Simulation summary

Q: What does DFT-HSE06 give for stannite silver zinc tin sulfide (biaxially strained by +0.5% in the (001) plane)?
A: The strain normal to the (001) plane is -0.603 %.